PET-OMAD-S (machine-learned potential) gives SnHf2Ba3O9 (P-3m1, trigonal) an elastic constant C44 of 101.2 GPa, a Poisson's ratio (Hill average) of 0.246, a longitudinal speed of sound in a polycrystal of 5.972 km/s, a transverse speed of sound in a polycrystal of 3.466 km/s and an elastic Debye temperature of 472.8 K.